## InHgAsSe (R3m)
DFT-PBEsol results
formation enthalpy: -0.22 eV per atom